Simulation summary

compound  symmetry  functional  shear modulus [GPa]  Young's modulus [GPa]
HfAsSe  Immm, orthorhombic  r²SCAN+rVV10  76  186
TlLuTe2  R-3m  r²SCAN  22  54
Sc4TeS2  Cmcm  r²SCAN  35  93
RbMnGaF6  Pnma  r²SCAN  26  65
Ta₄SiTe₄  Pbam, orthorhombic  r²SCAN  13  33
naldrettite (Pd₂Sb)  -  r²SCAN+rVV10  45  122
strontium lanthanum aluminum oxide SrLaAl₃O₇  Cmm2, orthorhombic  r²SCAN+rVV10  60  154
CsLi₇(P₂O₇)₂  P1̄, triclinic  r²SCAN  34  85
HgH₁₀C₆O₂  P2₁/c, monoclinic  r²SCAN+rVV10  6  15
Mn-Fe-Ga compound Mn₁₄FeGa  Cmmm, orthorhombic  r²SCAN  54  135
LaNi2Ga3  P6/mmm  r²SCAN  59  151
cadmium gallium tin oxide CdGa₂SnO₆  R3, rhombohedral  r²SCAN  72  189